Calculated properties

compound	symmetry	functional	result
AgAl5Sc6	Cmmm	r2SCAN	elastic constant (C11) 169 GPa; elastic constant (C12) 1.9 GPa; elastic constant (C13) 76.8 GPa; elastic constant (C22) 169 GPa; elastic constant (C23) 74.7 GPa; elastic constant (C33) 99.4 GPa
Na3AlH6	P21/c	r2SCAN	electrons per atom (filled shells, Al 3p) 2.2; band centre from the valence band top (filled shells, Al 3p) -2.74 eV; electrons per atom (filled shells, H 1s) 1.4; band centre from the valence band top (filled shells, H 1s) -1.95 eV
O6Rb3SbSr2	C2/m	r2SCAN	electrons per atom (filled shells, O 2p) 5.3; band centre from the valence band top (filled shells, O 2p) -1.14 eV
AlB6Sc2	P6/mmm	r2SCAN	absorption of a small sphere in water (400 to 700 nm) 15 μm²/μm³; absorption of a small sphere in water (700 to 1350 nm) 11 μm²/μm³
MgNi2In2	P-3m1	r2SCAN	mean Bader charge (Mg) 1.56 e; mean Bader charge (Ni) -0.87 e; mean Bader charge (In) 0.09 e
Nb2Pd3S8	Pbam	r2SCAN	hole mass (along c) 1.1 m_e; hole mass (along a) 1.1 m_e; hole mass (along b) 1.9 m_e
Se2TeTl4	Cmcm	r2SCAN+rVV10	nearest neighbours (Tl–Se) 2.70 Å; nearest neighbours (Tl–Te) 2.92 Å
RuZr5	C2/m	r2SCAN	colour CIELAB (L*) 79; colour CIELAB (a*) 0.00; colour CIELAB (b*) 1; colour CIELAB (C*) 1
Au6Ca5	Immm	r2SCAN	permittivity at 633 nm (ε1) -1.3; permittivity at 633 nm (ε2) 9.0
Cs8Au2S3	Cmmm	r2SCAN+rVV10	calculated band gap 1.4 eV
Fe4ScY	F-43m	r2SCAN	reflectance (450 nm) 51 %; reflectance (550 nm) 59 %; reflectance (633 nm) 61 %; reflectance (650 nm) 61 %
C20H20F6PS12	P1	r2SCAN+rVV10	colour CIELAB (L*) 42; colour CIELAB (a*) -2; colour CIELAB (b*) -5; colour CIELAB (C*) 5
Co6MoNi3Ti2	R3m	r2SCAN	nearest neighbours (Co–Co) 2.42 Å; nearest neighbours (Mo–Co) 2.46 Å; nearest neighbours (Ti–Co) 2.48 Å; nearest neighbours (Co–Ni) 2.50 Å; nearest neighbours (Ti–Ni) 2.53 Å
B2Pt8Si	C2/m	r2SCAN	energy of formation -0.3 eV per atom
O15P5Sb	P21/m	r2SCAN+rVV10 shifted to the HSE06 gap	refractive index at long wavelengths 1.63; electronic permittivity 2.67; refractive index at 589 nm 1.65; birefringence at long wavelengths 0.028; birefringence at 589 nm 0.035; Abbe number 44
Mn2Pt9Al	P4/mmm	r2SCAN	mean Bader charge (Mn) 1.12 e; mean Bader charge (Pt) -0.49 e; mean Bader charge (Al) 2.19 e
AgBr5CdRb2	Cmc21	r2SCAN+rVV10 shifted to the HSE06 gap	refractive index at long wavelengths 1.84; electronic permittivity 3.37; refractive index at 589 nm 1.88; birefringence at long wavelengths 0.014; birefringence at 589 nm 0.016; Abbe number 26
Co2MnGe	Fm-3m	r2SCAN	interband ε2 (3 eV) 26; interband ε2 (5 eV) 6.9
ordered W0.5Mo0.5SeS	P-6m2	r2SCAN+rVV10	bulk over shear modulus 1.42; longitudinal sound speed 3.86 km/s; transverse sound speed 2.33 km/s; mean sound speed 2.57 km/s; Debye temperature 285 K; minimum lattice thermal conductivity 0.66 W/(m K)
ScCuAu4Al2	R-3m	r2SCAN	width of hyperbolic range 0.00 eV; mean interband ε2 from 800 to 2500 nm 49
La2CrAl3	R-3m	r2SCAN	plasma frequency 2.42 eV; rms Fermi velocity 3.05 ×10⁵ m/s; resistivity times mean free path 29.4 ×10⁻¹⁶ Ω m²; lowest plasma frequency 1.97 eV; highest plasma frequency 2.62 eV; resistivity times mean free path along best axis 26.6 ×10⁻¹⁶ Ω m²
ErPbPd	P-62m	r2SCAN	field gradient Vzz (Pb) -21.4 ×10²¹ V/m²; field gradient's asymmetry (Pb) 0.43
CoGaZr3	C2/m	r2SCAN	electrons per atom (filled shells, Zr 4d) 3.1; band centre from the Fermi level (filled shells, Zr 4d) -1.70 eV; electrons per atom (filled shells, Co 3d) 7.9; band centre from the Fermi level (filled shells, Co 3d) -2.21 eV; electrons per atom (filled shells, Ga 4s) 1.1; band centre from the Fermi level (filled shells, Ga 4s) -6.66 eV
B4MgNb	Immm	r2SCAN	electrons per atom (filled shells, Nb 4d) 4.1; band centre from the Fermi level (filled shells, Nb 4d) -3.53 eV; electrons per atom (filled shells, B 2p) 2.7; band centre from the Fermi level (filled shells, B 2p) -4.63 eV